Computed values

compound, symmetry, system, theory, remark, result
B31 NiSi, -, "V_Ni–Zn_Ni center, in the lowest-energy configuration along its migration path", PBEsol, a rival form or path lies close; not checked against measurements, relaxation volume 0.1 Å^3
magnesium oxide MgO, -, "point defect Pt_Mg, charge-state-specific ground-state geometry", DD-r2SCAN, not checked against measurements, "relaxation volume of the defect with charge +2, electron chemical potential at the VBM 4.5 Å^3; relaxation volume for q = +2, EF at the CBM 25.2 Å^3; dE_f/dε_∥ ((001) biaxial strain, tension positive, charge state +2, EF = E_VBM) -71 meV/%; linear coefficient of E_f(ε) for uniaxial stress in the [110] direction, ε > 0 in tension, charge state +2, εF at the VBM -33 meV/%"
B1 TaC, -, point defect Si_C, r2SCAN, not checked against measurements, "relaxation volume 11.0 Å^3; biaxial strain coefficient of the formation energy, (001) plane, tensile strain positive -378 meV/%; strain derivative of the defect formation energy under uniaxial tension along [100] -160 meV/%"
cobalt silicide CoSi, P213, substitutional O (O_Co) in the off-centre configuration, r2SCAN, it's magnetic in only some functionals, "Ω_rel (supercell size: 216 sites) 4.0 Å^3; shortest defect–Si distance 1.71 angstrom; off-centre displacement of the O defect atom from its site 1.13 angstrom; Q_Bader(O), defect atom -1.66 e"
monoclinic ZrO2, -, "V_Zr–Cl_O center, charge-state-specific ground-state geometry", DD-r2SCAN, not checked against measurements, "relaxation volume of the defect with charge -3, electron chemical potential at the VBM 10.0 Å^3; relaxation volume for q = -3, EF at the CBM 9.1 Å^3; dE_f/dε_∥ ((001) biaxial strain, tension positive, charge state -3, EF = E_VBM) -214 meV/%; linear coefficient of E_f(ε) for uniaxial stress in the [100] direction, ε > 0 in tension, charge state -3, εF at the VBM -145 meV/%"
hexagonal La2O3, -, "vanadium-on-La substitution, charge-state-specific ground-state geometry", DD-r2SCAN, not checked against measurements, "relaxation volume of the defect with charge +1, electron chemical potential at the VBM -1.4 Å^3; relaxation volume for q = +1, EF at the CBM -0.9 Å^3"
cubic In2O3, -, "point defect S_i, in the lowest-energy configuration along its migration path", HSE06, a rival form or path lies close; not checked against measurements, "relaxation volume of the defect with charge +2, electron chemical potential at the VBM 20.5 Å^3; relaxation volume for q = +2, EF at the CBM 32.4 Å^3"
ferroelectric orthorhombic HfO2, -, "N_O–Al_Hf center, charge-state-specific ground-state geometry", r2SCAN, not checked against measurements, "relaxation volume of the defect with charge +3, electron chemical potential at the VBM 2.4 Å^3; relaxation volume for q = +3, EF at the CBM 7.7 Å^3"
hcp Ru, P63/mmc, Sb on Ru's site, r2SCAN, the same calculation in PBEsol missed its lab check, "relaxation volume 5.9 Å^3; biaxial strain coefficient of the formation energy, (001) plane, tensile strain positive -130 meV/%; strain derivative of the defect formation energy under uniaxial tension along [100] -48 meV/%"
rutile SnO2, P42/mnm, "point defect In_i, in the lowest-energy configuration along its migration path", PBEsol, a rival form or path lies close; not checked against measurements, "relaxation volume of the defect with charge +3, electron chemical potential at the VBM 17.3 Å^3; relaxation volume for q = +3, EF at the CBM 43.1 Å^3"
theta-Al2O3, -, "V_O–V_O center, charge-state-specific ground-state geometry", DD-r2SCAN, not checked against measurements, "relaxation volume of the defect with charge -1, electron chemical potential at the VBM -1.3 Å^3; relaxation volume for q = -1, EF at the CBM -8.5 Å^3"
Ag, Fm-3m, substitutional B (B_Ag) in the off-centre configuration, r2SCAN, -, "Ω_rel (supercell size: 216 sites) -1.1 Å^3; shortest defect–Ag distance 2.20 angstrom; off-centre displacement of the B defect atom from its site 1.40 angstrom; Q_Bader(B), defect atom -0.06 e"
HfZrO4, Pc, "F on O's site next to a vacancy of Zr, an ordered alloy, in its lowest form at each charge", HSE06, not checked against measurements, "relaxation volume of the defect with charge -1, electron chemical potential at the VBM 4.8 Å^3; relaxation volume for q = -1, EF at the CBM 3.1 Å^3; dE_f/dε_∥ ((001) biaxial strain, tension positive, charge state -1, EF = E_VBM) 9 meV/%; linear coefficient of E_f(ε) for uniaxial stress in the [100] direction, ε > 0 in tension, charge state -1, εF at the VBM 72 meV/%"
RhSi, Pnma, "interstitial B, most stable site, B next to 4 Si and 5 Rh", r2SCAN, "rough, from a coarse k-mesh", relaxation volume 5.7 Å^3
Al-Hf compound Al3Hf, I4/mmm, "Hf_Al antisite paired with an Al interstitial, energetically most favorable configuration among those sampled, TiAl3 prototype, Strukturbericht D0_22", r2SCAN, -, Ω_rel (supercell size: 108 sites) 24.6 Å^3
WSi2, I4/mmm, Ti on W's site, r2SCAN, -, "Ω_rel (supercell size: 225 sites) 1.0 Å^3; shortest defect–Si distance 2.58 angstrom; Q_Bader(Ti), defect atom 1.17 e"